Simulation summary

tetragonal ordered InP$_{0.25}$As$_{0.75}$ in P-4m2 | DFT (LDA) | cell volume per atom 27.1 Å3/atom
PdReTe4 in P-3m1 | DFT (LDA) | cell volume per atom 24.3 Å3/atom